Calculations on trigonal ZnCoTeO6 [P-31c, trigonal] with r2SCAN+U yield a V_zz(Zn) of -1.09 ×10²¹ V/m², an asymmetry parameter η of the Zn EFG tensor of 0.00, a magnitude of C_Q(Zn) of 3.22 MHz, a highest-frequency Zn NQR line of 0.966 MHz, a V_zz(Co) of 13.6 ×10²¹ V/m² and an asymmetry parameter η of the Co EFG tensor of 0.02.